DFT (r2SCAN) gives CuGaTeS (space group Cc) a band centre from the valence band top (filled shells, Te 5s) of -11.70 eV, an electrons per atom (filled shells, Te 5p) of 4.4, a band centre from the valence band top (filled shells, Te 5p) of -3.21 eV, an electrons per atom (filled shells, S 3p) of 4.7 and a band centre from the valence band top (filled shells, S 3p) of -4.48 eV.

r2SCAN+rVV10 predicts that CdAlSbPo (space group R3m, rhombohedral) has a band centre from the valence band top (filled shells, Sb 5p) of -2.44 eV, an electrons per atom (filled shells, Po 6p) of 4.8 and a band centre from the valence band top (filled shells, Po 6p) of -2.32 eV.

r2SCAN+rVV10 predicts that K6AlTe4Cl (space group P6_3mc, hexagonal) has a band centre from the valence band top (filled shells, Te 5p) of -0.83 eV, an electrons per atom (filled shells, Cl 3p) of 5.8 and a band centre from the valence band top (filled shells, Cl 3p) of -2.58 eV.

r2SCAN+rVV10 predicts that PbCdGe2Cl8 (space group P-1) has a band centre from the valence band top (filled shells, Ge 4s) of -5.34 eV, an electrons per atom (filled shells, Ge 4p) of 1.5, an electrons per atom (filled shells, Cl 3p) of 5.5 and a band centre from the valence band top (filled shells, Cl 3p) of -2.31 eV.